Calculated properties

| compound | case | theory | remark | QB(Pd) at the TS of the lowest-Ea hop [e] | Bader volume of Pd at the transition state of the easiest hop [Å³] | Pd magmom at the transition state of the easiest hop [μ_B] | distance from Pd to its nearest atom at the easiest hop's saddle [Å] |
|---|---|---|---|---|---|---|---|
| an extra Pd atom in amorphous Hf41Si11N48 | relaxed from the largest voids, mean over sites | r2SCAN | a learned potential made the glass | -0.73 | 22.6 | 0 | 2.27 |